Crystal, System, Method, Remark, Net spin on the atom (in its Voronoi cell) [electrons]
diamond cubic silicon, "vanadium at an interstitial site, charge 0, spin 5/2, about Td symmetry, nucleus: Si with 4 Si at 2.35 to 2.36 Å, 5.95 Å from the atom with the most spin, mean of 12 alike", PBEsol on HSE06 geometries, the ground state is unsure, 0.019